Q: What does rev-vdW-DF2 give for the breakup of surface-bound Mo(C₆H₆)₂ into adsorbed Mo(C₆H₆) and C₆H₆ fragments on the (110) face of molybdenum already carrying 9.1 CO per square nanometer (surface cell area 1.75 nm²) (remark: this method missed its lab check on clean surfaces' barriers; the barrier may be too high, as the path starts above the reactants' lowest state; the path may rise further; any barrier to entering the layer is left out; only an estimate, as no saddle converged)?
A: The apparent activation barrier, referenced to the gas-phase reactant is -1.37 eV.

Task: estimate the rev-vdW-DF2 result for HCOOH* → COOH* + H*, Ru(0001), 1.9 chd nm⁻² precoverage (1.59 nm² cell, chd: 1,3-cyclohexadiene) (remark: this method missed its lab check on clean surfaces' barriers; any barrier to entering the layer is left out).
Answer: apparent activation barrier, referenced to the gas-phase reactant -0.52 eV

Q: What does r²SCAN+rVV10//rev-vdW-DF2 give for the reaction Ir(C2H4)2(acac)* → Ir(C2H4)(acac)* + C2H4* on Ir(111) precovered with 5.6 NH per nm² (1.61 nm² cell, acac: acetylacetonate) (remark: the same calculation in rev-vdW-DF2 missed its lab check on clean surfaces' barriers; the layer has a lower arrangement that the search missed; the layer rearranges into a higher form than its reference, and a lower one may exist; the search may have missed a lower arrangement of the layer; any barrier to entering the layer is left out)?
A: The apparent activation barrier, referenced to the gas-phase reactant is -0.87 eV.

Task: estimate the rev-vdW-DF2 result for the reaction RhCl(PF3)2* → Rh(PF3)2* + Cl* on Rh(111) precovered with 11.4 Al per nm² (1.57 nm² cell) (remark: this method missed its lab check on clean surfaces' barriers; the surface itself rearranges; counts from the reactant's rearranged layer; the top may be too high, as its layer is in a higher form than the reactant's; the search may have missed a lower arrangement of the layer).
Answer: apparent activation barrier, referenced to the gas-phase reactant -4.43 eV